MgCu4Sn-type MgNi4Pr, neutral Mg-on-Ni antisite (Mg(Ni)), 24-atom cell by mBEEF (remark: doubtful: the cells may be in different spin or electronic states, so their differences needn't come from the stated change) -> density of states within about 0.4 eV of the Fermi level 0.924 states/eV per atom, spin polarisation near the Fermi level 56.51 %